formula  symmetry  system  theory  mh* (harmonic average over directions) [m0]  energy relative to the unstrained structure [meV per atom]  uniaxial normal stress (compression negative) [GPa]  measured
zinc-blende ZnSe  No. 216  -2% uniaxial strain along [001]  rSCAN  0.276  1.474  -1.003  unstrained ZnSe (F-43m): hole mass 0.6 m_e (density-of-states)